With r2SCAN-D4/SMD//B3LYP-D4, we obtain for Ge–O scission by HF(aq) + H3O⁺(aq) in the Ge(OH)F2-OSiH3 cluster representing the oxide of SiGe (3 extra explicit H2O, [preassociated etchant] = 1 M, associative alternative to the lowest-energy path found) (remark: this method missed its lab check; rough, as a constrained structure stands in for a saddle) an overall free-energy barrier ΔG‡ (25 °C, largest climb from the reactants or any earlier minimum) of 53.8 kJ/mol.
With LC-ωPBE-D3(BJ)/SMD//B3LYP-D4, we obtain for the aqueous HfF3-OHf(OH)3 + HF2⁻ reaction (Hf–O cleavage, HfO2 cluster model) (3 additional explicit water molecules, 1 M etchant, pathway in which the metal first binds the incoming group) (remark: this method missed its lab check; the metal has fewer neighbors than in many solids, so may react far more easily than its film; the metal may hold too few waters; ωB97M-V's barriers on metals are below measured ones; forms with a further bridge, which can be much lower, were left out) an overall free-energy barrier ΔG‡ (25 °C, largest climb from the reactants or any earlier minimum) of 60.1 kJ/mol and a base-10 logarithm of the per-bond Eyring rate in s⁻¹ at 25 °C and an etchant concentration of 1 mol L⁻¹ of 2.3.
With LC-ωPBE-D3(BJ)/SMD//B3LYP-D4, we obtain for the wet-etch step in which HCl in water breaks the Hf-O bond of the HfO2 cluster model Hf(OH)F2-OHf(OH)3 (pathway with the new ligand coordinating to the metal first, 3 additional explicit waters, preformed etchant complex at 1 mol/L) (remark: this method missed its lab check; the metal has fewer neighbors than in many solids, so may react far more easily than its film; the metal may hold too few waters; ωB97M-V's barriers on metals are below measured ones; forms with a further bridge, which can be much lower, were left out) an overall free-energy barrier ΔG‡ (25 °C, largest climb from the reactants or any earlier minimum) of 68.1 kJ/mol and a decadic logarithm of the Eyring–Polanyi rate per bond in s⁻¹ at 25 °C with the pre-formed etchant complex at 1 mol dm⁻³ of 0.9.
Calculations on Si nitride Si-N scission by H3PO4 (SiF3-NHSiH3 cluster, aqueous phase) (4 additional explicit water molecules, 1 M etchant, associative mechanism) with ωB97M-V/C-PCM//B3LYP-D4 (remark: this method missed its lab check; another path, with a much lower barrier, may be taken instead; ωB97M-V's Si-N barriers are far below those from measured etch rates) yield an overall free-energy barrier ΔG‡ (25 °C, largest climb from the reactants or any earlier minimum) of 52.8 kJ/mol and a base-10 logarithm of the per-bond Eyring rate in s⁻¹ at 25 °C and an etchant concentration of 1 mol L⁻¹ of 3.5.
Calculations on the aqueous reaction Si(NHSiH3)F2-NHSiH3 + F⁻ + NH4⁺ (Si–N cleavage, silicon nitride cluster model) (3 further explicit H2O molecules, [etchant] 1 M, preassociated, second alternative path, associative pathway) with ωB97M-V/SMD//B3LYP-D4 (remark: this method missed its lab check; ωB97M-V's Si-N barriers are far below those from measured etch rates) yield an overall free-energy barrier ΔG‡ (25 °C, largest climb from the reactants or any earlier minimum) of 58.3 kJ/mol.
Calculations on water-induced V–O bond scission in aqueous VO(OH)2-OVO(OH)2 (a molecular model of V2O5) (neat H₂O, hydrolytic route, 3 added explicit H₂O) with r2SCAN-D4/SMD//B3LYP-D4 (remark: this method missed its lab check; the metal has fewer neighbors than in many solids, so may react far more easily than its film; the metal may hold too few waters; ωB97M-V's barriers on metals are below measured ones; forms with a further bridge, which can be much lower, were left out) yield an overall free-energy barrier ΔG‡ (25 °C, largest climb from the reactants or any earlier minimum) of 48.3 kJ/mol and a log10 of the Eyring rate constant per bond (s⁻¹) in pure water at 25 °C of 4.3.
With LC-ωPBE-D3(BJ)/SMD//B3LYP-D4, we obtain for acid hydrolysis of the Ge–O bond in Ge(OH)3-OSiH3 (a cluster model of SiGe oxide) with aqueous H3O⁺ (1 M etchant, no further explicit water, associative path) (remark: this method missed its lab check; with so few waters the barrier may be far off) an overall free-energy barrier ΔG‡ (25 °C, largest climb from the reactants or any earlier minimum) of 60.7 kJ/mol and a base-10 logarithm of the per-bond Eyring rate in s⁻¹ at 25 °C and an etchant concentration of 1 mol L⁻¹ of 2.2.
Calculations on hydrolytic Si–C scission aided by NH3(aq) in the Si(OSiH3)2(OH)-CH3 cluster representing a low-k SiCOH dielectric (3 additional explicit water molecules, 1 M etchant, associative mechanism) with LC-ωPBE-D3(BJ)/SMD//B3LYP-D4 (remark: this method missed its lab check) yield an overall free-energy barrier ΔG‡ (25 °C, largest climb from the reactants or any earlier minimum) of 168.9 kJ/mol and a base-10 logarithm of the per-bond Eyring rate in s⁻¹ at 25 °C and an etchant concentration of 1 mol L⁻¹ of -16.8.
Calculations on the wet-etch step in which aqueous HF breaks the Sn-O bond of Sn(OH)3-OIn(OH)2(H2O) (cluster model of an IGZO- or ITO-type oxide of In, Ga, Zn or Sn) (3 additional explicit water molecules, 1 M etchant, pathway in which the metal first binds the incoming group) with LC-ωPBE-D3(BJ)/SMD//B3LYP-D4 (remark: this method missed its lab check; the metal has fewer neighbors than in many solids, so may react far more easily than its film; the metal may hold too few waters; ωB97M-V's barriers on metals are below measured ones; forms with a further bridge, which can be much lower, were left out) yield an overall free-energy barrier ΔG‡ (25 °C, largest climb from the reactants or any earlier minimum) of 53.4 kJ/mol and a base-10 logarithm of the per-bond Eyring rate in s⁻¹ at 25 °C and an etchant concentration of 1 mol L⁻¹ of 3.4.
Calculations on the ring-opening reaction between aqueous H2F3⁻ and the strained-SiO2 model compound Si(OH)2O(SiH2O) via Si–O scission at Si(OH)2-O (3 additional explicit water molecules, 1 M etchant, associative mechanism) with ωB97M-V/C-PCM//B3LYP-D4 (remark: this method missed its lab check) yield an overall free-energy barrier ΔG‡ (25 °C, largest climb from the reactants or any earlier minimum) of 29.7 kJ/mol and a base-10 logarithm of the per-bond Eyring rate in s⁻¹ at 25 °C and an etchant concentration of 1 mol L⁻¹ of 7.6.
With DLPNO-CCSD(T)/CBS//B3LYP-D4 plus ωB97M-V/SMD solvation, we obtain for the aqueous Al–P oxidation reaction between H2O2 and the Al(OH)2(H2O)–PH2 molecular cluster model of AlP (extra explicit H2O: 3, etchant: 1 mol/L, reaction type: multistep oxidation) (remark: this method missed its lab check; B3LYP-D4 and ωB97M-V disagree, so the saddle may be misplaced; the metal has fewer neighbors than in many solids, so may react far more easily than its film; the metal may hold too few waters; ωB97M-V's barriers on metals are below measured ones) an overall free-energy barrier ΔG‡ (25 °C, largest climb from the reactants or any earlier minimum) of 60.3 kJ/mol and a base-10 logarithm of the per-bond Eyring rate in s⁻¹ at 25 °C and an etchant concentration of 1 mol L⁻¹ of 2.2.
Calculations on the Si–Si bond-breaking reaction between water and SiF3-Si(SiH3)2GeH3 (a cluster representing SiGe) under aqueous conditions (+3 explicit H2O, pure H2O, associative, not the lowest path found) with ωB97M-V/C-PCM//B3LYP-D4 (remark: this method missed its lab check) yield an overall free-energy barrier ΔG‡ (25 °C, largest climb from the reactants or any earlier minimum) of 91.4 kJ/mol.
Calculations on the aqueous TaO(OH)2-OTaO(OH)2 + HF2⁻ reaction (Ta–O cleavage, Ta2O5 cluster model) (1 further explicit water, [etchant] = 1 M, path with the metal binding the incoming group first) with r2SCAN-D4/SMD//B3LYP-D4 (remark: this method missed its lab check; the metal has fewer neighbors than in many solids, so may react far more easily than its film; the metal may hold too few waters; with so few waters the barrier may be far off; ωB97M-V's barriers on metals are below measured ones; forms with a further bridge, which can be much lower, were left out) yield an overall free-energy barrier ΔG‡ (25 °C, largest climb from the reactants or any earlier minimum) of 58.1 kJ/mol and a base-10 logarithm of the per-bond Eyring rate in s⁻¹ at 25 °C and an etchant concentration of 1 mol L⁻¹ of 2.6.
With ωB97M-V/C-PCM//B3LYP-D4, we obtain for the Si–Si bond-breaking reaction between water and Si(OH)3-Si(SiH3)(GeH3)2 (a cluster representing SiGe) under aqueous conditions (associative route in pure H₂O, 3 explicit waters in addition to the reactants) (remark: this method missed its lab check) an overall free-energy barrier ΔG‡ (25 °C, largest climb from the reactants or any earlier minimum) of 86.4 kJ/mol and a log10 of the Eyring rate constant per bond (s⁻¹) in pure water at 25 °C of -2.3.
With ωB97M-V/SMD//B3LYP-D4, we obtain for the aqueous oxidation of the Si-Si bond of SiH2-SiH2 in the ring SiH2(SiH2)5 (a cluster model of amorphous silicon) by H2O2 (extra explicit H2O: 3, etchant: 1 mol/L, reaction type: multistep oxidation) (remark: this method missed its lab check) an overall free-energy barrier ΔG‡ (25 °C, largest climb from the reactants or any earlier minimum) of 128.7 kJ/mol, a base-10 logarithm of the per-bond Eyring rate in s⁻¹ at 25 °C and an etchant concentration of 1 mol L⁻¹ of -9.7 and a log_10 of the per-bond second-order Eyring rate constant (M⁻¹ s⁻¹) at 25 °C in the dilute limit of -9.7.
Calculations on silicon–carbon bond rupture by HF together with a second HF in water for the Si(OH)F2–CH3 cluster representing a low-k organosilicate (3 extra explicit H2O, [preassociated etchant] = 1 M, associative alternative to the lowest-energy path found) with r2SCAN-D4/SMD//B3LYP-D4 (remark: this method missed its lab check) yield an overall free-energy barrier ΔG‡ (25 °C, largest climb from the reactants or any earlier minimum) of 129.9 kJ/mol.